Calculated properties

Compound & Symmetry & Case & Theory & Remark & Energy relative to the Cm ordering with 35% unlike pairs [meV per atom] \\
\hline
monoclinic ordered WS1.25Se0.75 & No. 8 & Cm configuration, 40% heteroatomic pairs & r²SCAN & doubtful: it includes the strain energy of another functional's geometry & -2.750 \\